manganese tantalum sulfide Mn3Ta2S8 in Pbam, (110) facet, terminated by Mn over S, S and Ta by r2SCAN meta-GGA → on-site magnetic moment μ of the outermost Mn atoms 3.26 μ_B
SrGeTeO6 in P312, fluorine substituting for oxygen (F_O), in the growth that favours it most by r2SCAN with HSE06 band edges → formation energy ΔEf with the Fermi level at the center of the bandgap 0.60 eV